First-principles data

B2BaS in P4/mmm, No. 123 by DFT (r2SCAN) → calculated E_gap 0.5 eV
Ca8Ge15MoO40 in Pm by r²SCANh → calculated E_gap 2.1 eV